First-principles data

vdW-DF-C09 predicts that CoAgCu₃ [R3m] (under biaxial strain of -2% in the (0001) plane) has a calculated band gap of 0.00 eV.
LAK predicts that CoNiSe₃ [R3̄] has a density of states within about 0.2 eV of the Fermi level of 0.711 states/eV per atom.